First-principles data

Task: estimate the PBEsol on r²SCAN geometries result for lead at a substitutional copper site at the extrinsic stacking fault on the (111) plane in Cu (copper) (Fm3̄m, No. 225) (remark: not checked against measurements).
Answer: segregation energy (on the site nearest the fault plane, negative if bound) -0.098 eV

Task: estimate the ωB97M-V//r²SCAN+rVV10 result for an inhibitor layer of HCOOH (bound by HCOOH + OH* → CHO2* + H2O) on methylated amorphous SiO₂ with 2.8 Si-CH₃/nm² and 1.4 OH/nm² (model of SiOCH) (1.45 nm² surface unit cell) (remark: r2SCAN+rVV10 missed its lab check on layers' densities and losses; another form might fill its gaps; one patch of a glass that a learned potential made; the full layer is unfavourable at 200 °C and 100 Pa; the slab may have a lower form).
Answer: reaction energy per added molecule (from 0.7 to 1.4 per nm²) 0.47 eV

Task: estimate the r²SCAN result for the hcp Ru(0001) / Sc-terminated C15 Al2Sc(111) junction (bottom-up, matched 4:1 in-plane cells, ≤ 0.6% lattice strain, aligned close-packed directions) (remark: this method missed its lab check; an idealized interface).
Answer: work of adhesion (between the lower Ru and the upper Al2Sc) 4.12 J/m²

Task: estimate the r²SCAN on r²SCAN+rVV10 geometries result for one HF molecule in amorphous SiO₂ network averaging 1/6 OH group per Si atom (model stoichiometry Si₃₆O₇₅H₆) (diffusion bottleneck of a single cell, in an Si9O9 ring, centered 2.14 Å from the closest atom of the guest-free glass, closest contact d(H–O) = 1.54 Å) (remark: not checked against measurements; the glass is a bond-switching model).
Answer: barrier to permeation (highest point of the easiest path through the glass, relative to the free gas) 0.41 eV and barrier to diffusion (highest point of the easiest path through the glass, relative to the lowest site) 0.84 eV

Task: estimate the r²SCAN result for an O atom (bonded to 1 In and 2 Zn at 1.86 to 2.12 Å) in amorphous InGaZnO4 of low density (4.75 g/cm³) (defect-free, quenched sample 1) (remark: such values missed their lab check; a learned potential made the glass).
Answer: quadrupole coupling C_Q of ¹⁷O 5.87 MHz and field-gradient asymmetry η 0.11

Q: What does ωB97M-V//ωB97X-D3(BJ) give for gaseous SeH(SiH3) (name: hydrido(silyl)selenium) (remark: the ion is at best metastable)?
A: The Si 3p share of the extra electron's orbital in the relaxed anion is 43 %, the Se 4p share of the extra electron's orbital in the relaxed anion is 30 %, the Si 3s share of the extra electron's orbital in the relaxed anion is 14 %, the H 1s share of the extra electron's orbital in the relaxed anion is 8 % and the root-mean-square radius of the extra electron's orbital in the relaxed anion is 2.4 Å.

Q: What does ωB97X-D3(BJ) give for the gas-phase abstraction Hf(N(CH3)2)4 + H → Hf(CH3NCH2)(N(CH3)2)3 + H2?
A: The reaction entropy at 298 K and 1 bar is 32.6 J/(mol K) and the zero-point contribution to the reaction enthalpy is -9.5 kJ/mol.

Q: What does RPBE at r²SCAN's lattice give for S on Si's site next to interstitial O in diamond cubic Si (Fd-3m) (charge 0, Cs symmetry)?
A: The mean distance from O to 2 Si neighbours (for the defect's O, 64-site cell, one k-point) is 1.688 Å and the mean distance from S to 2 Si neighbours (for the defect's S, 64-site cell, one k-point) is 2.236 Å.

Q: What does HSE06-D3(BJ)//r²SCAN+rVV10 give for the reaction [C4H10O3Si]H* + HfCp(NMe2)3 → [C4H10O3Si]Hf(C5H5)(NMe2)2* + HNMe2 (HfCp(NMe2)3 = (cyclopentadienyl)tris(dimethylamido)hafnium) at a full inhibitor layer of butyltrihydroxysilane (bound by Si(nBu)(OH)3 + NH2* → SiC4H11O3* + NH3; 3.4 per nm²), less one molecule per cell, on amorphous Si3N4 with 4.3 NH2 and 4.3 NH per nm² (1.16 nm² cell) (remark: not checked against measurements; its edge-sharing tetrahedra may be unusually reactive; one patch of a glass that a learned potential made; the reference layer relaxed to a lower form; the slab has a lower form)?
A: The transition-state energy (relative to the separated reactants) is -1.05 eV, the activation barrier (from the adsorbed state) is 0.11 eV, the reaction energy (from the separated reactants to the adsorbed products) is -1.73 eV and the reaction energy (from the separated reactants to the separated products) is -1.47 eV.

Task: estimate the r²SCAN+rVV10 result for the reaction Si-CH3 + H2S → Si-SH + CH4 of one molecule with one Si-CH3 bond in amorphous organosilicate dielectric (SiCOH) averaging 0.67 methyl groups per silicon atom (simulated as Si₂₇C₁₈O₄₅H₅₄) (transition state for one representative 1.83 Å Si–C bond, attacked Si coordinated by 3 O and 1 C, leaving C by 3 H and 1 Si at 109°, 110° and 113° to that bond) (remark: the glass is a bond-switching model; other bonds change too).
Answer: Bader charge of the attacked Si 3.14 e, Bader charge of the leaving C -0.59 e, Bader charge of the molecule's S -0.47 e and Bader charge of the transferred H 0.15 e

Q: What does r²SCAN give for a sulfur atom occupying a carbon lattice site in 4H-carborundum (4H polytype, charge +2, on the C site with 4 Si at 1.88 to 1.90 Å, atom: C with 4 Si at 1.83 to 1.91 Å, 3.1 Å from the defect)?
A: The Bader charge of C (ground state) is -2.72 e and the change in the Bader charge of C (from the perfect crystal) is 0.01 e.

Task: estimate the ωB97M-V//PBE0-D3(BJ) result for the gas-phase reaction SbF3 + H2O → SbF2(OH) + HF (remark: not checked against measurements; the saddle lies below the separated products; the barrier from the reactants' complex may be much higher).
Answer: activation enthalpy at 298 K (one step, from separated reactants) 26.4 kJ/mol, Gibbs energy of activation at 298 K and 1 bar (one step, from separated reactants) 69 kJ/mol, Gibbs energy of activation at 500 K and 1 bar (one step, from separated reactants) 99 kJ/mol and Gibbs energy of activation at 700 K and 1 bar (one step, from separated reactants) 129 kJ/mol

Task: estimate the r²SCAN-D4/SMD//B3LYP-D4 with 12 explicit outer waters result for the aqueous equilibrium [Ga(H2O)6]³⁺ + C2H2N3⁻ ⇌ [Ga(C2H3N3)(OH)(H2O)4]²⁺ + H2O (ligand, in any protonation state: 1,2,3-triazole) (remark: the same calculation in ωB97M-V/SMD missed its lab check; the method's mean absolute error on like measurements is 1.9 log units).
Answer: log10 of the binding constant at 25 °C 6.5

Task: estimate the B2GP-PLYP-D3(BJ)//ωB97X-D3(BJ) result for the electron-impact fragmentation of GaH(NH₂) gas into the cation Ga(NH₂)⁺ and the atomic anion H⁻ (remark: not checked against measurements).
Answer: thermochemical threshold energy at 0 K 9.25 eV

Task: estimate the RPBE ΔSCF on r²SCAN+rVV10 geometries result for a surface Si atom (bonded to 4 Ni and Si, and to Cl of the adsorbate; 0.1 Å above the adsorbate-free surface's top heavy atom) beside adsorbed atomic Cl on clean NiSi(010) (Pnma setting, b the shortest axis) (θ = 0.89 nm⁻²) (remark: its lab check passed, but had no case like this; the thin slab distorts; the surface is metastable, as it has a lower form).
Answer: core-level Si 2p3/2 binding energy (from the Fermi level, calibrated to one measured line) 99.91 eV and core-level Si 2p3/2 binding-energy shift (relative to the substrate's own line) 0.24 eV

Task: estimate the r²SCAN+rVV10 result for the reaction Mg* + 2 F* + PMe3(g) → Mg vacancy + MgF2(PMe3)(g) at a top Mg atom (originally bonded to 5 F) on MgF₂(110) surface (surface unit cell of 1.58 nm²) (remark: not checked against measurements).
Answer: overall reaction energy per atom removed 5.09 eV